Simulation summary

crystal; space group; system; theory; remark; result
fluorite-type CoSi2; Fm-3m; Ni substituting for Co, 1 in 8; WC; -; density of electronic states g(E) within roughly 0.4 eV on either side of the Fermi level 0.333 states/eV per atom
NbWMo2Se8; P-6m2, no. 187; -; LAK; -; density of electronic states g(E) within roughly 0.4 eV on either side of the Fermi level 0.218 states/eV per atom
Hf2CN; R-3m; Ti substituting for Hf, 25% Ti; DFT (PBEsol); -; density of electronic states g(E) within roughly 0.4 eV on either side of the Fermi level 0.255 states/eV per atom
Co3NiSi8; Pmmm; Cu substituting for Co (site 1 of 2), 1 in 6; revTPSS; -; density of electronic states g(E) within roughly 0.4 eV on either side of the Fermi level 0.190 states/eV per atom
Zn3PbSn2As6; P-4m2, no. 115; -; DFT (PBEsol); -; density of electronic states g(E) within roughly 0.4 eV on either side of the Fermi level 0.078 states/eV per atom
FeNiB2; Amm2, no. 38; copper atom occupying an iron lattice site, substitution level 1/6; DFT (PBE); -; "density of electronic states g(E) within roughly 0.4 eV on either side of the Fermi level 0.424 states/eV per atom; spin polarization P close to the Fermi level -10.94 %; total spin moment m_s of the cell 5.647 Bohr magnetons; maximum site-projected spin moment 1.173 Bohr magnetons"
HfTiS2Se2; P2/m, no. 10; neutral titanium monovacancy, periodic cell with 24 atoms; PBE+D3(BJ); -; density of electronic states g(E) within roughly 0.4 eV on either side of the Fermi level 0.445 states/eV per atom
Ti5CN4; R-3m, no. 166; -; DFT (r2SCAN); -; density of electronic states g(E) within roughly 0.4 eV on either side of the Fermi level 0.378 states/eV per atom
Hf3ZrGe2Si6; C2; -; DFT (r2SCAN); -; density of electronic states g(E) within roughly 0.4 eV on either side of the Fermi level 0.289 states/eV per atom
SnSiTe; P4/nmm, no. 129; -; optB86b-vdW; -; density of electronic states g(E) within roughly 0.4 eV on either side of the Fermi level 0.413 states/eV per atom
FeB-type TiSi; Pnma, no. 62; neutral titanium interstitial, periodic cell with 32 atoms; DFT (r2SCAN); -; density of electronic states g(E) within roughly 0.4 eV on either side of the Fermi level 0.471 states/eV per atom
C40 NbSi2; P6_422, no. 181; arsenic atom occupying a silicon lattice site, 16.7% As doping; DFT (r2SCAN); -; density of electronic states g(E) within roughly 0.4 eV on either side of the Fermi level 0.281 states/eV per atom
CSi3; P-4m2, no. 115; neutral carbon on the silicon site (next to 4 Si), periodic cell with 32 atoms; GFN1-xTB (tight binding); -; density of electronic states g(E) within roughly 0.4 eV on either side of the Fermi level 0.073 states/eV per atom
Cu3HgC; R-3m, no. 166; -; DFT (PBE); -; density of electronic states g(E) within roughly 0.4 eV on either side of the Fermi level 0.313 states/eV per atom
TiTaAl6; Cmmm; neutral Ti vacancy, 32-atom cell; rev-vdW-DF2; -; density of electronic states g(E) within roughly 0.4 eV on either side of the Fermi level 0.294 states/eV per atom
Hf2ZrTi3NiAl2; Pm, no. 6; -; DFT-LDA; -; "density of electronic states g(E) within roughly 0.4 eV on either side of the Fermi level 1.030 states/eV per atom; energy of mixing ΔE_mix (reference states: Hf3Ti3NiAl2 and Zr3Ti3NiAl2, both in space group Amm2) 4.253 meV atom⁻¹"
Li3AgPd2H4; Amm2, no. 38; -; DFT (PBEsol); -; density of electronic states g(E) within roughly 0.4 eV on either side of the Fermi level 0.109 states/eV per atom
W2CuAl5; Cmmm, no. 65; chromium atom occupying a tungsten lattice site (next to 12 Al), 12.5% Cr-doped, under +1.6% (110) epitaxial strain; DFT (PBE); -; "density of electronic states g(E) within roughly 0.4 eV on either side of the Fermi level 0.233 states/eV per atom; spin polarization P close to the Fermi level 13.91 %; total spin moment m_s of the cell 0.691 Bohr magnetons; maximum site-projected spin moment 0.957 Bohr magnetons"
Zr2N; P4_2/mnm, no. 136; niobium atom occupying a zirconium lattice site, 25% Nb doping; MS2; -; density of electronic states g(E) within roughly 0.4 eV on either side of the Fermi level 0.464 states/eV per atom
Co9S8; I4/mmm, no. 139; zinc atom occupying a cobalt lattice site (7-fold site), substitution level 1/18; DFT (PBEsol); -; density of electronic states g(E) within roughly 0.4 eV on either side of the Fermi level 0.520 states/eV per atom
CoAgAl2; P4/mmm; neutral Al-on-Co antisite, under -2.4% of biaxial strain in the (001) plane (on the ordered crystal's own axes), 32-atom cell; revPBE; -; "density of electronic states g(E) within roughly 0.4 eV on either side of the Fermi level 0.379 states/eV per atom; spin polarization P close to the Fermi level 0.76 %; maximum site-projected spin moment 0.333 Bohr magnetons"
HfN; P6_3/mmc, no. 194; -3% biaxial strain in the (0001) plane; DFT (r2SCAN); -; density of electronic states g(E) within roughly 0.4 eV on either side of the Fermi level 0.259 states/eV per atom
W2SeTe3; Pm; -; vdW-DF-cx; -; density of electronic states g(E) within roughly 0.4 eV on either side of the Fermi level 0.295 states/eV per atom
W2MoC3; P-6m2; neutral C vacancy (next to 3 Mo and 3 W), 24-atom cell; DFT (PBE); -; density of electronic states g(E) within roughly 0.4 eV on either side of the Fermi level 0.322 states/eV per atom
ThRhGa; P31m; -; DFT (PBEsol); -; density of electronic states g(E) within roughly 0.4 eV on either side of the Fermi level 0.642 states/eV per atom
AgAl3; C2/m, no. 12; cadmium atom occupying a silver lattice site, substitution level 1/9; DFT (PBEsol); doubtful; density of electronic states g(E) within roughly 0.4 eV on either side of the Fermi level 0.320 states/eV per atom
ZrTiN2; P3m1, no. 156; neutral nitrogen interstitial, periodic cell with 36 atoms; DFT (PBE); -; density of electronic states g(E) within roughly 0.4 eV on either side of the Fermi level 0.309 states/eV per atom
TaNb4CN4; P3m1, no. 156; neutral nitrogen monovacancy (site 4 of 4), periodic cell with 40 atoms; DFT (PBE); -; density of electronic states g(E) within roughly 0.4 eV on either side of the Fermi level 0.287 states/eV per atom
Ta2TiMoS8; Pmm2, no. 25; -; rev-vdW-DF2; -; density of electronic states g(E) within roughly 0.4 eV on either side of the Fermi level 0.622 states/eV per atom
AuCuSn2; R3; neutral Cu vacancy (site 1 of 3), 24-atom cell; SCAN; -; density of electronic states g(E) within roughly 0.4 eV on either side of the Fermi level 0.357 states/eV per atom
ZrHf2Nb2N5; Imm2, no. 44; -; DFT (PBEsol); -; density of electronic states g(E) within roughly 0.4 eV on either side of the Fermi level 0.386 states/eV per atom
Y2AlSi2; C2/m, no. 12; +1.5% biaxial strain in the (001) plane; DFT-LDA; -; density of electronic states g(E) within roughly 0.4 eV on either side of the Fermi level 0.442 states/eV per atom